{"compound": "α-cristobalite SiO2(101) slab bearing 4.9 single silanols (≡Si-OH) per square nanometer of surface", "system": "band of the O-H stretch of weakly hydrogen-bonded OH bonded to Si (one mode per cell) at the reacting site after the step O-HfCl3* + H2Se → O-HfCl2(SeH)* + HCl (earlier: HfCl4 binds at O-H and loses Cl as HCl), simulation cell of 1.6 nm²", "method": "HSE06-D3(BJ)", "remark": "such values missed their lab check in r2SCAN+rVV10; the product may have lower forms", "ω_harm [1/cm]": 3508}
{"compound": "OH-terminated α-Al2O3(0001) with 15.3 bridging OH nm⁻²", "system": "band of the umbrella of CH3 bonded to Si (2 modes per cell) at the reacting site before the step O-H* + O-SiMe2(NMe2)* → (O)2SiMe2* + HNMe2 (earlier: SiMe2(NMe2)2 binds at O-H and loses NMe2 as HNMe2), simulation cell of 1.4 nm²", "method": "rev-vdW-DF2", "remark": "such values missed their lab check in r2SCAN+rVV10", "intensity-weighted ⟨ν̃_harm⟩ [1/cm]": 1218}